First-principles data

Crystal & Symmetry & System & Functional & Remark & Result \\
\hline
Ba3WO6 & R-3 & +0.8% biaxial strain in the (0001) plane & GGA-PBEsol & - & conduction-band effective mass 1.01 mₑ \\
monoclinic Pd₈GeSi₃ & Pm, no. 6 & - & PET-OMat-S (machine-learned potential) & - & arithmetic mean of the Voigt and Reuss shear moduli 38.05 GPa; modulus of elasticity (Hill average) 105.8 GPa \\
tetragonal AlScLa₂O₆ & P4/mmm, no. 123 & at 10 GPa & GGA-PBEsol & - & unit-cell parameter a 5.397 Å; c-axis lattice parameter 3.878 Å; volumetric mass density 6.554 g/cm^3; mean nearest-neighbor separation 2.032 Å \\
monoclinic CrWCo₂O₈ & P2, no. 3 & - & GGA-PBE & - & net spin moment 0.17 Bohr magnetons per atom \\
Bi₃SbTe₆ & - & atomically thin sheet, strained -1.2% along both in-plane axes & HSE & doubtful: the step to a band edge, which was taken from another method's bands, may not hold here & valence band maximum below the vacuum level 5.37 eV \\
monoclinic Zn₃PbSe₂Te₂ & Cm, no. 8 & +1.2% (010) biaxial strain & GGA-PBEsol & - & unit-cell parameter a 15.67 Å; lattice parameter b 4.132 Å; c-axis lattice parameter 7.320 Å; volumetric mass density 6.041 g/cm^3; mean nearest-neighbor separation 2.564 Å; shortest Se–neighbor distance in the first coordination shell 2.443 Å \\
hexagonal Sc₃InN₄ & P6̄m2, no. 187 & - & SevenNet-l3i5 (machine-learned potential) & - & E_f -1.31 eV/atom \\
monoclinic GeSi₃ & C2, no. 5 & - & GGA-PBE & - & unit-cell parameter a 9.520 Å; lattice parameter b 6.744 Å; c-axis lattice parameter 6.740 Å; volumetric mass density 3.398 g/cm^3; mean nearest-neighbor separation 2.369 Å; lattice parameter β (conventional cell) 134.9 ° \\